Calculated properties

When the O-site F dopant in low-density a-InGaZnO₄ (5.24 g/cc) (on O site, pre-defect bond distances to Ga/In/In = 1.87/2.11/2.15 Å) is calculated with HSE06 (relaxed in HSE06) (remark: a learned potential made the glass; not checked against measurements; one site in one model), the reaction energy for filling the oxygen vacancy with ½F₂ (charge state 0 → +1, Fermi level at the CBM, negative if favorable) is -3.70 eV and the reaction energy for filling the oxygen vacancy with ½F₂ (charge state +2 → +1, Fermi level at the CBM, negative if favorable) is -4.44 eV.